Calculated properties

Task: estimate the DFT (LDA) result for Sb substituting for P in Ag5PO4Se (space group P4/nmm) (1 in 4).
Answer: calculated E_gap (HOMO-LUMO) 0.000 eV

Task: estimate the PBEsol+D3 result for MgSn7O8 (space group I4mm).
Answer: calculated E_gap (HOMO-LUMO) 0.020 eV

Q: What does N12 give for alpha-FeO₄S?
A: The calculated E_gap (HOMO-LUMO) is 0.000 eV.

Q: What does DFT (LDA) give for a neutral Ga-on-Sb antisite in Ga2AlPSb2 (space group I-4m2) (30-atom cell)?
A: The calculated E_gap (HOMO-LUMO) is 0.000 eV.

Task: estimate the DFT (r2SCAN) result for Sb replacing Cu in anti-ReO3 Cu₃N (on 1 of 24 sublattice sites).
Answer: calculated E_gap (HOMO-LUMO) 0.000 eV

Q: What does DD-r2SCANH give for Br substituting for O in NiAs-type BaO (space group P63/mmc) (6.25% Br)?
A: The calculated E_gap (HOMO-LUMO) is 0.000 eV.

Task: estimate the hybrid DFT (HSE06) result for Pb replacing In (site 2 of 2) in As₂GaIn₃Sb₂ (space group Pmm2, #25) (on 1 of 12 sublattice sites).
Answer: calculated E_gap (HOMO-LUMO) 0.000 eV

Task: estimate the DFT (r2SCAN) result for W replacing Fe (site 1 of 2) in beta-FeSi₂ (x_W = 6.25%).
Answer: calculated E_gap (HOMO-LUMO) 0.393 eV

Q: What does PBEsol+D3 give for In replacing Sn (site 2 of 4) in GeS₄Se₆Sn₄ (space group P3m1, #156) (on 1 of 12 sublattice sites)?
A: The calculated E_gap (HOMO-LUMO) is 0.000 eV.

Task: estimate the hybrid DFT (HSE06) result for CoF₆Li₂Na (space group R3, #146).
Answer: calculated E_gap (HOMO-LUMO) 3.837 eV and largest on-site spin moment 3.307 μB

Task: estimate the DFT-PBEsol result for Ge₁₂SiSn₃ (space group P3m1, #156).
Answer: calculated E_gap (HOMO-LUMO) 0.000 eV

Q: What does RS-DDH give for a neutral native F interstitial in CrF₆LiSr (space group P312, #149) (27 atoms/cell)?
A: The calculated E_gap (HOMO-LUMO) is 5.622 eV, the net spin magnetic moment per cell is 8 μB and the largest on-site spin moment is 2.864 μB.

Task: estimate the hybrid DFT (HSE06) result for Zn replacing Ga (5-fold site) in Fr₂Ga₃ (space group Fmmm, #69) (on 1 of 18 sublattice sites).
Answer: calculated E_gap (HOMO-LUMO) 0.000 eV

Task: estimate the hybrid DFT (HSE06) result for the neutral Te vacancy (site 1 of 2) in PbSn₂Te₃ (space group Immm, #71) (30 atoms/cell).
Answer: calculated E_gap (HOMO-LUMO) 0.000 eV

Q: What does PBE0 give for N replacing O in BeO (space group Pm3̄n, #223) (on 1 of 24 sublattice sites)?
A: The calculated E_gap (HOMO-LUMO) is 3.658 eV, the net spin magnetic moment per cell is 1 μB and the largest on-site spin moment is 0.504 μB.

Task: estimate the hybrid DFT (HSE06) result for a neutral Cu vacancy in KCuTe (space group P63/mmc) (24-atom cell).
Answer: calculated E_gap (HOMO-LUMO) 0.000 eV